Computed values

HSE06+SOC predicts that n-type conduction in 3R-MoSeS (space group R3m) has a Seebeck coefficient at 900 K (doping 1e+18 per cm³) of -766 μV/K, a Seebeck coefficient at 900 K (doping 1e+19 per cm³) of -571 μV/K, a Seebeck coefficient at 900 K (doping 1e+20 per cm³) of -373 μV/K and a Seebeck coefficient at 900 K (doping 1e+21 per cm³) of -184 μV/K.
r2SCAN+SOC predicts that n-type conduction in hexagonal Sb2Te (space group P-3m1) (remark: The undoped crystal's own electrons and holes change the coefficient by 10 μV/K or more up to 10¹⁹ per cm³ at 300 K, up to 10²⁰ at 600 K and up to 10²⁰ at 900 K, and the second set's often at heavier doping and lower temperature too. Those values, of which some even have their sign reversed, hang on the gap, and on giving electrons and holes the same relaxation time. r2SCAN usually makes a gap too narrow) has a Seebeck coefficient at 900 K (doping 1e+18 per cm³) of -8 μV/K, a Seebeck coefficient at 900 K (doping 1e+19 per cm³) of -16 μV/K, a Seebeck coefficient at 900 K (doping 1e+20 per cm³) of -85 μV/K and a Seebeck coefficient at 900 K (doping 1e+21 per cm³) of -108 μV/K.
r2SCAN+SOC predicts that holes in Ca2WO5 (space group C2) has a Seebeck coefficient at 900 K (doping 1e+18 per cm³) of 819 μV/K, a Seebeck coefficient at 900 K (doping 1e+19 per cm³) of 621 μV/K, a Seebeck coefficient at 900 K (doping 1e+20 per cm³) of 423 μV/K and a Seebeck coefficient at 900 K (doping 1e+21 per cm³) of 227 μV/K.
HSE06+SOC gives hole carriers in monoclinic Sr3Ca2Si2N6 (space group C2/c) a Seebeck coefficient at 900 K (doping 1e+18 per cm³) of 712 μV/K, a Seebeck coefficient at 900 K (doping 1e+19 per cm³) of 514 μV/K, a Seebeck coefficient at 900 K (doping 1e+20 per cm³) of 318 μV/K and a Seebeck coefficient at 900 K (doping 1e+21 per cm³) of 138 μV/K.
HSE06+SOC gives hole carriers in triclinic ordered Hf0.75Zr0.25O2 (space group P-1) a Seebeck coefficient at 900 K (doping 1e+18 per cm³) of 786 μV/K, a Seebeck coefficient at 900 K (doping 1e+19 per cm³) of 588 μV/K, a Seebeck coefficient at 900 K (doping 1e+20 per cm³) of 389 μV/K and a Seebeck coefficient at 900 K (doping 1e+21 per cm³) of 191 μV/K.
r2SCAN+SOC gives hole carriers in tetragonal ordered Hg0.5Cd0.5Te (space group P-4m2) (remark: The undoped crystal's own electrons and holes change the coefficient by 10 μV/K or more up to 10¹⁸ per cm³ at 300 K, up to 10¹⁹ at 600 K and up to 10¹⁹ at 900 K, and the second set's often at heavier doping and lower temperature too. Those values, of which some even have their sign reversed, hang on the gap, and on giving electrons and holes the same relaxation time. r2SCAN usually makes a gap too narrow. HSE06 gives these bands a gap of 0.45 eV) a Seebeck coefficient at 900 K (doping 1e+18 per cm³) of -67 μV/K, a Seebeck coefficient at 900 K (doping 1e+19 per cm³) of 80 μV/K, a Seebeck coefficient at 900 K (doping 1e+20 per cm³) of 208 μV/K and a Seebeck coefficient at 900 K (doping 1e+21 per cm³) of 87 μV/K.
r2SCAN+SOC gives hole carriers in orthorhombic Ba2Bi2O7 (space group Imma) (remark: The undoped crystal's own electrons and holes change the coefficient by 10 μV/K or more up to 10¹⁸ per cm³ at 600 K and up to 10²⁰ at 900 K, and the second set's often at heavier doping and lower temperature too. Those values, of which some even have their sign reversed, hang on the gap, and on giving electrons and holes the same relaxation time. r2SCAN usually makes a gap too narrow. HSE06 gives these bands a gap of 1.47 eV) a Seebeck coefficient at 900 K (doping 1e+18 per cm³) of -270 μV/K, a Seebeck coefficient at 900 K (doping 1e+19 per cm³) of 82 μV/K, a Seebeck coefficient at 900 K (doping 1e+20 per cm³) of 364 μV/K and a Seebeck coefficient at 900 K (doping 1e+21 per cm³) of 177 μV/K.
HSE06+SOC predicts that n-type conduction in orthorhombic PbAl2S4 (space group Cccm) has a Seebeck coefficient at 900 K (doping 1e+18 per cm³) of -665 μV/K, a Seebeck coefficient at 900 K (doping 1e+19 per cm³) of -467 μV/K, a Seebeck coefficient at 900 K (doping 1e+20 per cm³) of -272 μV/K and a Seebeck coefficient at 900 K (doping 1e+21 per cm³) of -107 μV/K.
r2SCAN+SOC gives n-type conduction in tetragonal Na2CdSnS4 (space group I-4) a Seebeck coefficient at 900 K (doping 1e+18 per cm³) of -500 μV/K, a Seebeck coefficient at 900 K (doping 1e+19 per cm³) of -304 μV/K and a Seebeck coefficient at 900 K (doping 1e+20 per cm³) of -131 μV/K.
r2SCAN+SOC predicts that hole carriers in orthorhombic CaYCuTe2Se (space group Cmcm) (remark: The undoped crystal's own electrons and holes change the coefficient by 10 μV/K or more up to 10¹⁹ per cm³ at 900 K, and the second set's often at heavier doping and lower temperature too. Those values hang on the gap, and on giving electrons and holes the same relaxation time. r2SCAN usually makes a gap too narrow. HSE06 gives these bands a gap of 1.01 eV) has a Seebeck coefficient at 900 K (doping 1e+18 per cm³) of 232 μV/K, a Seebeck coefficient at 900 K (doping 1e+19 per cm³) of 394 μV/K, a Seebeck coefficient at 900 K (doping 1e+20 per cm³) of 225 μV/K and a Seebeck coefficient at 900 K (doping 1e+21 per cm³) of 91 μV/K.
r2SCAN+SOC predicts that n-type conduction in orthorhombic BaMo2O5(SeO3)2 (space group Cmc21) has a Seebeck coefficient at 900 K (doping 1e+18 per cm³) of -737 μV/K, a Seebeck coefficient at 900 K (doping 1e+19 per cm³) of -538 μV/K, a Seebeck coefficient at 900 K (doping 1e+20 per cm³) of -340 μV/K and a Seebeck coefficient at 900 K (doping 1e+21 per cm³) of -137 μV/K.
r2SCAN+SOC gives hole carriers in monoclinic Ca4Nb2O9 (space group P21/c) (remark: The holes are so heavy that they may hop rather than move in bands, which the calculation assumes) a Seebeck coefficient at 900 K (doping 1e+18 per cm³) of 857 μV/K, a Seebeck coefficient at 900 K (doping 1e+19 per cm³) of 659 μV/K, a Seebeck coefficient at 900 K (doping 1e+20 per cm³) of 460 μV/K and a Seebeck coefficient at 900 K (doping 1e+21 per cm³) of 263 μV/K.